## amorphous InGaZnO4 generated with a cooling rate of 3 K/ps, Zn atom (bonded to 4 O; 3.54 Å from the defect) at interstitial H (charge +1; as a hydroxyl; nearest metals Zn at 2.6 Å, Ga at 2.6 Å, Zn at 2.7 Å, In at 2.8 Å and In at 3.2 Å)
DFT-r2SCAN results
remark: not checked against measurements; a learned potential made the glass; includes a lasting rearrangement of the glass; without the cell's charged background, about 0.2 eV higher per unit of positive charge; with the core hole its sign may differ
initial-state Zn 1s core-level binding energy shift relative to the Zn average in the defect-free film: -0.17 eV
initial-state contribution to the Zn 1s binding energy shift, referenced to the same atom with no defect present: 0.14 eV